First-principles data

- HO2 adsorbed on α-cristobalite SiO2(101) with 4.9 single silanols per nm², coverage 0.61 per nm², intact: r2SCAN+rVV10 (remark: this method missed its lab check) adsorbate binding energy E_b (more negative = stronger binding) -0.76 eV
- half-Heusler MgAuSn, r2SCAN structure: DFT-r2SCAN v_F (Fermi-surface average) 11.3 ×10⁵ m/s
- [ZrCl2(H2O)6]²⁺(aq), dodecahedral, singlet: ωB97M-V/SMD//B3LYP-D4 with no outer waters Zr–Cl Wiberg BO 0.81, minimum Zr–water Wiberg bond order 0.33, largest Zr–water Wiberg bond order 0.39
- an extra Ga atom in organosilicate glass (SiCOH) with one methyl group to each Si, mean over cells' lowest sites: DFT-r2SCAN (remark: not checked against measurements; the glass is a bond-switching model) ε(+1/0) − E_v 3.92 eV
- TiN(111)–orthorhombic Hf0.5Zr0.5O2–TiN(111) sandwich structure with its oxygen content raised by 5.6 atoms/nm², O atom (bonded to 1 B at 1.49 Å, 3 Hf at 2.17 to 2.27 Å and 1 Zr at 2.65 Å; bonded to the added B; 2.6 Å into the orthorhombic Hf0.5Zr0.5O2 from the electrode's outer plane that the polarization points towards) at interstitial B (1.6 Å into the orthorhombic Hf0.5Zr0.5O2 from the electrode's outer plane that the polarization points towards) in a stack: PBEsol ΔSCF on r2SCAN geometries (remark: atoms' shifts narrowly missed their lab check; one small model of the interface; the oxide has a head-to-head domain wall; includes a wider rearrangement of the stack; atoms move off their sites; a final state screened by an electron from the metal, up to 1 eV under the poorly screened one; the oxide's binding energies are probably too high) O 1s core-level binding energy referenced to E_F and calibrated against one experimental peak 532.21 eV
- OH-covered Cu2O(100) (5.6 bridging OH per nm²), a model for native Cu oxide, reaction [C2H5O]* + Ru(tmm)(CO)3 → [C2H5O]Ru(tmm)(CO)2* + CO (Ru(tmm)(CO)3 = tricarbonyl(trimethylenemethane)ruthenium) at a full inhibitor layer of ethanol (bound by EtOH + OH* → C2H5O* + H2O; 5.6 per nm²), less one molecule per cell,, 1.43 nm² cell, gas at 10 Pa: transition-state theory on r2SCAN+rVV10 (remark: not checked against measurements; a higher saddle may lie on the way; a surface atom is drawn up, over an unknown barrier; an unconfirmed saddle; with estimated vibrations) common logarithm of the net per-site reaction rate in s⁻¹ at 150 °C, competition from other reactions ignored -31.6, common logarithm of the net per-site reaction rate in s⁻¹ at 250 °C, competition from other reactions ignored -25.2, common logarithm of the net per-site reaction rate in s⁻¹ at 350 °C, competition from other reactions ignored -20.8
- WS + O⁻ channel of DEA to gaseous WOS: B2GP-PLYP-D3(BJ)//ωB97X-D3(BJ) (remark: not checked against measurements; a ground state's spin is unsure; spin-contaminated) thermodynamic threshold (T = 0 K) 5.84 eV
- (2×1)-reconstructed Si(100) with each dimer atom capped by a single H compared with amorphous SiO2 bearing 4.1 OH/nm², initial uptake of MoCl5 after the inhibitor (dimethylamino)trimethylsilane (100 Pa; a layer with a one-molecule gap in each cell wherever it stays), precursor at 10 Pa: transition-state theory on r2SCAN+rVV10 (no better than guessing on published processes) (remark: this method missed its lab check on sticking probabilities; first steps on ideal surfaces, not a film's selectivity; one patch of a glass that a learned potential made; the slab has a lower form; this approach missed its lab check on selectivity) base-10 logarithm of the ratio of uptake rates on H-passivated Si versus SiO2 at 250 °C 1.4
- non-crystalline HfO2 carrying 6.7 OH per nm² of surface, Cl atom (bonded to 3 F, and to O of the surface) of intact adsorbed ClF3, coverage 0.84 per nm²: HSE06 ΔSCF on r2SCAN+rVV10 geometries (remark: not checked against measurements; one small patch, and a learned potential made the glass; at best metastable, as a reacted form is lower; less sure, as electrons probably drifted into a level that the hole pulls down) ΔE_B(Cl 2p3/2) relative to Cl bound to 3 F in ClF3(g) -4.44 eV
- loss of one H atom from adsorbed HCOOH to the Rh(111) surface, leaving HCOO* and H*, at a CO precoverage of 6.0 per nm², 1.01 nm² cell: harmonic transition-state theory on optB88-vdW//rev-vdW-DF2 (remark: the same calculation in rev-vdW-DF2 missed its lab check on clean surfaces' barriers; any barrier to entering the layer is left out) log10 of the probability of reaction per impinging gas molecule at 300 °C, provided the layer does not block it 0.0
- amorphous Si3N4 with 4.3 NH2 and 4.3 NH per nm², reaction SiH2I2 → SiH2I* + I*, 1.16 nm² cell: rev-vdW-DF2//r2SCAN+rVV10 (remark: not checked against measurements; its edge-sharing tetrahedra may be unusually reactive; one patch of a glass that a learned potential made; the slab has a lower form) ΔE_rxn (separated reactants → adsorbed products) -0.90 eV
- an isolated pair of neutral Ar and Se atoms, lowest electronic state found, spin-unrestricted: scalar-relativistic r2SCAN expectation value of S² at a separation of 0.5 Å 6.01, expectation value of S² at a separation of 0.6 Å 6.01, expectation value of S² at a separation of 0.7 Å 6.01, expectation value of S² at a separation of 0.8 Å 0.00, expectation value of S² at a separation of 0.9 Å 0.00, expectation value of S² at a separation of 1 Å 0.00
- V_Se in free-standing phosphorene-like (puckered) monolayer SnSe: r2SCAN+rVV10 (remark: an unsure charge correction; such values missed their lab check) ε(+2/+1) − E_v 0.18 eV, E_c − ε(+2/+1) 1.21 eV, defect level ε(+2/+1) with respect to the vacuum level -4.48 eV, ε(0/-2) − E_v 1.02 eV, E_c − ε(0/-2) 0.37 eV, defect level ε(0/-2) with respect to the vacuum level -3.64 eV
- Si(100)-(2×1) with every dimer capped by one OH and one H, the OH groups aligned on one side of the row, C atom (in C5H8O2; bonded to O and 2 C, and to Si of the surface) of reacted acetylacetone (enol) (inserted into a surface Si-Si bond), coverage 0.85 per nm²: PBEsol ΔSCF on r2SCAN+rVV10 geometries (remark: other products may be lower) BE(C 1s) relative to E_vac of the surface prior to adsorption (single-line experimental calibration) 290.65 eV
- cubic perovskite BaNbO3 [Pm-3m, no. 221], r2SCAN structure: LAK v_F (Fermi-surface average) 6.61 ×10⁵ m/s
- polar o-HfO2 with 6.25% of the cations replaced by Lu and 1.56% of the O sites left vacant as compensation, (001) film at 0% biaxial strain, one quasi-random Hf30Lu2O63 cell, single domain, axis 1 the long one and 3 along the polarization as counted from fluorite: DFT (LDA) (remark: not checked against measurements) effective d33 of a film clamped by its substrate, along the film normal -3.38 pm/V
- reaction Pt(CH2CHCH2)2(g) + SiH4(g) → PtSi(s) + 2 CH3CHCH2(g) + H2(g): optB88-vdW//rev-vdW-DF2 (remark: this method missed its lab check, putting depositions too far uphill) reaction energy (electronic) -3.32 eV, thermodynamic driving force as ΔG of reaction at 200 °C, each gas at 1 bar -3.98 eV, thermodynamic driving force as ΔG of reaction at 300 °C, each gas at 1 bar -4.14 eV, thermodynamic driving force as ΔG of reaction at 400 °C, each gas at 1 bar -4.30 eV
- tetragonal PbTiO3 [P4mm, no. 99], tungsten in an interstitial position (W_i): r2SCAN with HSE06 band edges (remark: a lower state may be missing; spin-orbit coupling matters here, and is left out; less sure for a partly filled d or f shell; an unsure finite-size correction; the host's gap is unsure; the guest may have taken a host atom's site) ε(+6/+5) − E_v 1.73 eV, E_c − ε(+6/+5) 1.32 eV, ε(+5/+3) − E_v 1.82 eV, E_c − ε(+5/+3) 1.24 eV
- non-crystalline Al2O3 with 7.2 surface OH groups per square nanometer, reaction [C6H5N]H* + Mo(NtBu)2(NMe2)2 → [C6H5N]Mo(NtBu)2(NMe2)* + HNMe2 (Mo(NtBu)2(NMe2)2 = bis(tert-butylimido)bis(dimethylamido)molybdenum) at a full inhibitor layer of aniline (bound by aniline + OH* → C6H6N* + H2O; 4.5 per nm²), less one molecule per cell,, 1.11 nm² cell: r2SCAN+rVV10 (remark: one patch of a glass that a learned potential made; the slab has a lower form) TS H···N distance, shorter reacting contact 1.05 Å, transition-state H-N distance of the reacting pairs, longer of the two 1.83 Å, TS Mo···N distance, shorter reacting contact 2.18 Å, transition-state Mo-N distance of the reacting pairs, longer of the two 2.72 Å
- neutral Rb atom interacting with a neutral W atom in vacuum, lowest electronic state found, relative to the separate atoms: scalar-relativistic MP2 (remark: not checked against measurements; lacks spin-orbit coupling, which matters here) interaction energy at a separation of 1.8 Å 8.439 eV, interaction energy at a separation of 2 Å 3.803 eV, interaction energy at a separation of 2.2 Å 1.761 eV
- cubic BAs [F-43m, no. 216], oxygen incorporated on the arsenic sublattice (O_As), charge -1, 2 unpaired electrons, O relaxed off the site, no free-carrier scattering, 1e20 defects/cm³: r2SCAN + T-matrix and Boltzmann transport (remark: this method missed its lab check on dopants that give free carriers; leaves out scattering by the defect's spin or reorientation) avg. phonon-defect scattering rate (ΔIFC only, f = 1.5 THz) 0.89 ns⁻¹, avg. phonon-defect scattering rate (ΔIFC only, f = 2 THz) 3.4 ns⁻¹, avg. phonon-defect scattering rate (ΔIFC only, f = 3 THz) 89 ns⁻¹, avg. phonon-defect scattering rate (ΔIFC only, f = 4 THz) 130 ns⁻¹, avg. phonon-defect scattering rate (ΔIFC only, f = 6 THz) 75 ns⁻¹, avg. phonon-defect scattering rate (ΔIFC only, f = 8 THz) 79 ns⁻¹
- the reaction C2H6* → 2 CH3* on Ni(111): optB88-vdW//rev-vdW-DF2 (remark: the same calculation in rev-vdW-DF2 missed its lab check) forward barrier E_a,fwd, referenced to the adsorbed reactant 2.21 eV, transition-state energy relative to the gas-phase reactant 1.91 eV
- first intermediate in the aqueous cleavage of the Si-O bond of SiF3-OSiH3 (a cluster model of SiO2) by water (helped by HF), 3 further explicit waters, etchant at 1 mol/L, associative path; at this point: adduct: ωB97M-V/SMD//B3LYP-D4 Si(central)–O(leaving) Wiberg index 0.67, IAO-derived charge of the silicon center 2.03 e, net atomic charge of the leaving O from IAO population analysis -1.01 e
- uncharged aqueous species [WO2(C2H4NO2)(OH)(H2O)], distorted octahedral, singlet, ligand bound by 1 amine N and 1 carboxyl O; ligand, in any protonation state: glycinate: ωB97M-V/SMD//B3LYP-D4 with no outer waters net atomic charge of tungsten from intrinsic atomic orbitals 2.04 e, intrinsic atomic orbital charge on the glycinate ligand -0.38 e, IAO charge on the water ligand 0.14 e, ⟨q_IAO(O_oxo)⟩ -0.71 e, hydroxo ligand charge q(OH) from IAO population analysis -0.39 e, q_IAO(most positive H) 0.436 e